Calculated properties

LiRb₂PSe₄ (Fddd, No. 70) / r2SCAN+rVV10 / m_h* along b 0.99 m0 / m_h* (∥ a) 1.2 m0 / hole effective mass along the c axis 3.7 m0
MnAgKCl₄ (P2₁/m, No. 11) / r2SCAN+U+rVV10 / m_h* along b 1.4 m0 / m_h* (∥ a) 19 m0
Mo₂ScO₇F (P2/c, No. 13) / r2SCAN / m_h* (∥ a) 0.93 m0 / hole effective mass along the c axis 3.3 m0
TiRb₂Br₅Cl (I4mm, No. 107) / r2SCAN+rVV10 / ab-plane hole mass 1.0 m0 / hole effective mass along the c axis 4.1 m0
ZrNiBr₆ (P3̄1m, No. 162) / r2SCAN+U+rVV10 / ab-plane hole mass 1.8 m0 / hole effective mass along the c axis 2.2 m0
MnRbI₃ (P1̄, No. 2) / r2SCAN+U+rVV10 / hole effective mass at 10° from [111] 2.6 m0 / m_h* (17° from a*) 22 m0 / hole effective mass at 4° from [011̄] 32 m0
YBrF₂ (R3̄m, No. 166) / r2SCAN+rVV10 / ab-plane hole mass 1.5 m0
C₄H₂BrIN₂ (Pnma, No. 62) / r2SCAN+rVV10 / hole effective mass along the c axis 0.57 m0 / m_h* along b 2.3 m0 / m_h* (∥ a) 4.4 m0
MnRb₄Br₆ (R3̄c, No. 167) / r2SCAN+U+rVV10 / ab-plane hole mass 5.2 m0 / hole effective mass along the c axis 4.9 m0
EuOF (R-3m) / r2SCAN / ab-plane hole mass 7.6 m0
Ag₄LiF₇ (P1, No. 1) / r2SCAN / hole effective mass at 24° from [11̄0] 14 m0 / hole effective mass at 7° from [110] 18 m0
tetragonal SnSrO₃ (I4/mcm, No. 140) / r2SCAN / ab-plane hole mass 3.2 m0 / hole effective mass along the c axis 1.3 m0
MgCr2O2(PO4)2 (P-1) / r2SCAN+U / effective mass of holes at 3° to the c-axis 0.99 m0 / m_h* (4° from a*) 12 m0 / hole effective mass at 7° from the normal to the ac plane 22 m0
Li2LaIrH8 (P-3) / r2SCAN / ab-plane hole mass 0.40 m0 / hole effective mass along the c axis 6.0 m0
Eu₂PbI₆ (R3̄m, No. 166) / r2SCAN+rVV10 / ab-plane hole mass 12 m0
ZnLu₂O₄ (C2/m, No. 12) / r2SCAN / m_h* (3° from a*) 1.2 m0 / m_h* along b 3.5 m0 / effective mass of holes at 3° to the c-axis 3.9 m0
TcLi₄O₄ (P1̄, No. 2) / r2SCAN / hole effective mass at 17° from [11̄1] 32 m0
BaCuPO₄F (P2₁2₁2₁, No. 19) / r2SCAN / m_h* (∥ a) 1.0 m0 / hole effective mass along the c axis 33 m0
V₂AcCs₃O₈ (P3̄m1, No. 164) / r2SCAN / ab-plane hole mass 8.7 m0 / hole effective mass along the c axis 9.1 m0
Ni₂HgF₆ (P3̄1m, No. 162) / r2SCAN+U / ab-plane hole mass 4.7 m0 / hole effective mass along the c axis 2.7 m0
Na₃GaH₂P₂O₉ (C2/m, No. 12) / r2SCAN / m_h* along b 27 m0 / hole effective mass at 8° from the c* axis 35 m0
C7H11O15S2Sc3 (P-1) / r2SCAN+rVV10 / hole effective mass m_h* at 10° from [010] 24 m0
H₂Te₂S₄ (P1, No. 1) / r2SCAN+rVV10 / hole effective mass at 11° from [11̄1] 0.57 m0 / hole effective mass at 27° from [101̄] 3.0 m0 / hole effective mass at 22° from [110] 5.2 m0
Nb₃GaO₉ (Pmc2₁, No. 26) / r2SCAN / m_h* (∥ a) 1.8 m0 / m_h* along b 2.0 m0 / hole effective mass along the c axis 12 m0